Q: What does r²SCAN give for Ga₄InZn₃La₂ (#115)?
A: The unscreened plasma energy of free electrons is 4.05 eV, the least unscreened plasma energy over polarisations is 2.78 eV, the lowest plasmon is 13.13 eV, the sunlight absorbed by an opaque piece is 40 %, the daylight through a 10 nm film is 17 % and the width of hyperbolic range is 0.00 eV.